DFT results

Q: What does r2SCAN give for Zr_W in a-W50Si20N30 (averaged over sites) (remark: a learned potential made the glass)?
A: The Bader effective charge of Zr, positive for electron loss is 1.72 e, the Bader volume of Zr is 12.2 Å³, the magnetic moment of Zr is 0 μ_B and the separation of the zirconium atom from its closest neighbor is 2.10 angstrom.

Q: What does HSE06 on r²SCAN geometries give for an O atom (bonded to 1 In and 2 Ga; 2.30 Å from the defect) at interstitial H (charge -1; as a hydroxyl; nearest metals Ga at 2.6 Å, Ga at 2.6 Å, Ga at 2.8 Å, Ga at 2.8 Å and In at 3.0 Å) in amorphous InGaO_x (In/Ga = 1/5) (remark: such values missed their lab check; a learned potential made the glass; the structure isn't a minimum in HSE06; metals trap two of the electrons, and in HSE06 such forms are almost never as stable as charge +1; includes a lasting rearrangement of the glass)?
A: The NQCC C_Q for ¹⁷O is 6.00 MHz.

Q: What does r2SCAN give for an O atom (bonded to 2 Ga and 1 Zn; 2.32 Å from the defect) at interstitial H (charge -1; as a hydroxyl; nearest metals Ga at 2.3 Å, Zn at 2.4 Å, Ga at 2.6 Å, Ga at 2.7 Å and Zn at 2.8 Å) in amorphous GaZnO_x (Ga/Zn = 1/2) (remark: not checked against measurements; a learned potential made the glass; it may ionize in a larger cell; metals trap two of the electrons, and in HSE06 such forms are almost never as stable as charge +1; without the cell's charged background, about 0.2 eV higher per unit of positive charge; with the core hole its sign may differ)?
A: The initial-state chemical shift of the O 1s binding energy from its mean in the defect-free film is 0.09 eV and the initial-state chemical shift of the O 1s XPS binding energy from the same atom's defect-free value is 0.18 eV.

Task: estimate the HSE06 ΔSCF on r²SCAN+rVV10 geometries result for a C atom (in C11H25HfN3; bonded to 3 H and N; C-N 1.47 Å) of reacted HfCp(NMe2)3 (turned into C11H25HfN3 (with H2 from the slab, on O)) on hydroxylated (010) surface of β-Ga2O3 with OH densities of 5.8 nm⁻² (terminal) and 5.8 nm⁻² (bridging) (surface concentration Γ = 0.73 nm⁻²) (remark: its lab check passed, but had no case like this; other products may be lower).
Answer: C 1s binding energy (referenced to the vacuum level of the adsorbate-free surface, calibrated to one measured line) 291.78 eV

Task: estimate the r²SCAN ΔSCF on r²SCAN+rVV10 geometries result for a Sn atom (bonded to 3 Co of the surface) of reacted SnCl4 (split into Sn (on Co) and 4 × Cl (on Co)) on bare Co(0001) (coverage 1.19 per nm²) (remark: its lab check passed, but had no case like this; its calibration, in a metal, may not carry over; other products may be lower).
Answer: Sn 3d5/2 core-level binding energy (CLBE, Fermi-level reference, aligned to one measured peak) 484.70 eV

Q: What does DD-r²SCAN give for N on O's site next to interstitial H in InGaZnO4 in P2/m (with its cations ordered, on the O site with 2 Ga + 2 Zn neighbours at a mean 2.03 Å, net spin 1 μB at charge +3 and 0 μB at charge +2, in a metastable form at charge +2) (remark: one charge is never the lowest (negative U); the pair isn't bound at some charges)?
A: The charge-state transition level (3+/2+) referenced to the VBM is 1.55 eV and the charge-state transition level (3+/2+) under the CBM is 2.53 eV.

Q: What does transition-state theory with Eckart tunneling on PW6B95-D3(BJ)//ωB97X-D3(BJ) give for the gas-phase oxidative addition RhCl(PF3) + H2S → RhH(SH)Cl(PF3) (remark: the same calculation in ωB97M-V missed its lab check on rates; in ωB97M-V at 300 °C it's limited by collisions, so only an upper bound; part of the path wasn't followed, so the barrier may be higher; needs a change of spin, so may be far slower; another path, which needs no crossing of spins, may set the rate; overstated, as the saddle lies below the reactants; may be far slower at low pressure)?
A: The log10 of the high-pressure rate constant k∞ (cm³ molecule⁻¹ s⁻¹) on the singlet potential energy surface at T = 100 °C is -9.4, the log10 of the high-pressure rate constant k∞ (cm³ molecule⁻¹ s⁻¹) on the singlet potential energy surface at T = 200 °C is -9.3, the log10 of the high-pressure rate constant k∞ (cm³ molecule⁻¹ s⁻¹) on the singlet potential energy surface at T = 300 °C is -9.3 and the log10 of the high-pressure rate constant k∞ (cm³ molecule⁻¹ s⁻¹) on the singlet potential energy surface at T = 400 °C is -9.3.

Q: What does r²SCAN+rVV10 give for the reaction Ti(NMe2)3* → Ti(NMe2)2* + NMe2* (further dissociation; following Ti(NMe2)4 → Ti(NMe2)3* + NMe2*; the grafted Ti is bonded to four W of the surface) on clean (110) surface of W (1.13 nm² supercell)?
A: The R(Ti-N) in the transition-state geometry, bond broken is 2.93 angstrom and the minimum possible magnitude of the imaginary frequency at the saddle point is 126 1/cm.

Task: estimate the LDA on r²SCAN+rVV10 geometries result for N-bound H⁺ at the 180° (21-30) DW in wz-AlN (IDB* inversion domain boundary, kinks every 2½ unit cells, wall step by motion of these kinks, defect charge +1, 1 defect per 123 Å² of wall) (remark: not checked against measurements; uncorrected for its images' field, which can attract the wall).
Answer: defect–domain-wall binding energy (positive = attractive) 0.575 eV and absolute energy difference between the two domains 0.000 eV

Q: What does LAK on r²SCAN geometries give for an O atom (bonded to 2 In and 2 Ga; 3.05 Å from the defect) at interstitial H (charge -1; as H on metal; nearest metals Ga at 1.8 Å, In at 2.1 Å, In at 2.3 Å, In at 3.0 Å and Ga at 3.3 Å) in amorphous In-Ga oxide (In:Ga = 1:1) (remark: such values missed their lab check; a learned potential made the glass; usually not the lowest form at this charge)?
A: The NQCC C_Q for ¹⁷O is -2.68 MHz.

Q: What does r2SCAN give for an extra H atom in amorphous Ta75Si25 (in one cell, at the highest saddle of the easiest endless path, with nearby atoms Ta 1.85, Ta 1.89, Ta 1.91 Å away) (remark: a learned potential made the glass)?
A: The ν_imag of H, frozen host, lowest of three modes is 850 1/cm, the intermediate of the three vibrational eigenfrequencies of the H atom in a static host is 1320 1/cm and the highest of the three H vibrational frequencies with host atoms fixed is 1908 1/cm.

Q: What does PW6B95-D3(BJ)//ωB97X-D3(BJ) give for the gas-phase ligand-exchange reaction Ti(CH3)Cl3 + SiH2Cl2 → TiH(CH3)Cl2 + SiHCl3 (remark: not checked against measurements)?
A: The molar reaction enthalpy ΔrH at T = 298 K is 99.0 kJ mol⁻¹.